{"formula": "interstitial O near the interface of amorphous HfO2 on amorphous Al2O3", "case": "4.9 Å into the amorphous Al2O3 from interface 1, bonded to 2 Al + 1 O at charge 0, bonded to 3 Al at charge -2", "xc": "HISS", "remark": "one site in one model; a metastable level in HSE06; the defect moves or rebonds away from this site; not converged with the cell's size; its depth differs with its charge; the same calculation in HSE06 missed its lab check", "E(0/-1) − E_V, with E_V of amorphous HfO2 [eV]": 2.92, "E(-1/-2) − E_V, with E_V of amorphous HfO2 [eV]": 2.34}